Computed values

## GaMe3 adsorbed on α-cristobalite SiO2(101) with 4.9 OCH3 per nm², not dissociated, surface concentration 0.61E14 cm-2
r2SCAN+rVV10 results
remark: at best metastable, as a reacted form is lower in r2SCAN+rVV10
shortest bond from adsorbate Ga to surface O: 2.24 Å
largest change in Ga-C bond length on adsorption: 0.021 Å